Simulation summary

scalar-relativistic CCSD(T) run on isolated neutral He–I diatomic system, lowest state found, head-on (180° c.m. scattering), c.m. energies (remark: not checked against measurements) finished: distance of closest approach at 1000 eV = 0.2901 angstrom, distance of closest approach at 3000 eV = 0.1662 angstrom
scalar-relativistic r²SCAN run on an isolated pair of neutral Sc and Sn atoms, lowest electronic state found, head-on collision, by centre-of-mass energy (remark: not checked against measurements) finished: distance of closest approach at 1000 eV = 0.605 angstrom, distance of closest approach at 3000 eV = 0.4154 angstrom
scalar-relativistic MP2 run on isolated neutral He–Rh diatomic system, lowest state found, head-on (180° c.m. scattering), c.m. energies (remark: not checked against measurements) finished: distance of closest approach at 3000 eV = 0.1519 angstrom
scalar-relativistic PBE0 run on isolated neutral He–Ta diatomic system, lowest state found, head-on (180° c.m. scattering), c.m. energies (remark: not checked against measurements; lacks spin-orbit coupling, which matters here) finished: distance of closest approach at 1 eV = 1.678 angstrom, distance of closest approach at 3 eV = 1.417 angstrom, distance of closest approach at 10 eV = 1.162 angstrom, distance of closest approach at 30 eV = 0.922 angstrom, distance of closest approach at 100 eV = 0.665 angstrom
scalar-relativistic CCSD(T) run on isolated neutral Ti–Pd diatomic system, lowest state found, head-on (180° c.m. scattering), c.m. energies (remark: not checked against measurements) finished: distance of closest approach at 1 eV = 1.684 angstrom, distance of closest approach at 3 eV = 1.606 angstrom, distance of closest approach at 10 eV = 1.453 angstrom, distance of closest approach at 30 eV = 1.265 angstrom, distance of closest approach at 100 eV = 1.025 angstrom, distance of closest approach at 300 eV = 0.807 angstrom
scalar-relativistic CCSD(T) run on isolated neutral Al–Se diatomic system, lowest state found, head-on (180° c.m. scattering), c.m. energies (remark: not checked against measurements) finished: distance of closest approach at 1 eV = 1.664 angstrom, distance of closest approach at 3 eV = 1.598 angstrom, distance of closest approach at 10 eV = 1.447 angstrom, distance of closest approach at 30 eV = 1.226 angstrom, distance of closest approach at 100 eV = 0.931 angstrom, distance of closest approach at 300 eV = 0.700 angstrom
scalar-relativistic MP2 run on isolated neutral Ba–Hg diatomic system, lowest state found, head-on (180° c.m. scattering), c.m. energies (remark: not checked against measurements) finished: distance of closest approach at 3000 eV = 0.578 angstrom
scalar-relativistic MP2 run on isolated neutral Li–Bi diatomic system, lowest state found, head-on (180° c.m. scattering), c.m. energies (remark: not checked against measurements; lacks spin-orbit coupling, which matters here) finished: distance of closest approach at 1 eV = 1.915 angstrom, distance of closest approach at 3 eV = 1.721 angstrom, distance of closest approach at 10 eV = 1.389 angstrom, distance of closest approach at 30 eV = 1.090 angstrom, distance of closest approach at 100 eV = 0.807 angstrom
scalar-relativistic Hartree-Fock run on an isolated pair of neutral Li and C atoms, lowest electronic state found, head-on collision, by centre-of-mass energy (remark: not checked against measurements) finished: distance of closest approach at 1000 eV = 0.1352 angstrom, distance of closest approach at 3000 eV = 0.0615 angstrom
scalar-relativistic MP2 run on isolated neutral Cl–Sn diatomic system, lowest state found, head-on (180° c.m. scattering), c.m. energies (remark: not checked against measurements) finished: distance of closest approach at 1 eV = 1.793 angstrom, distance of closest approach at 3 eV = 1.726 angstrom, distance of closest approach at 10 eV = 1.578 angstrom, distance of closest approach at 30 eV = 1.367 angstrom, distance of closest approach at 100 eV = 1.076 angstrom, distance of closest approach at 300 eV = 0.819 angstrom
scalar-relativistic MP2 run on isolated neutral Se–Ag diatomic system, lowest state found, head-on (180° c.m. scattering), c.m. energies (remark: not checked against measurements) finished: distance of closest approach at 1000 eV = 0.646 angstrom, distance of closest approach at 3000 eV = 0.4631 angstrom
scalar-relativistic Hartree-Fock run on isolated neutral Ge–As diatomic system, lowest state found, head-on (180° c.m. scattering), c.m. energies (remark: not checked against measurements) finished: distance of closest approach at 1 eV = 1.851 angstrom, distance of closest approach at 3 eV = 1.739 angstrom, distance of closest approach at 10 eV = 1.532 angstrom, distance of closest approach at 30 eV = 1.298 angstrom, distance of closest approach at 100 eV = 1.023 angstrom, distance of closest approach at 300 eV = 0.805 angstrom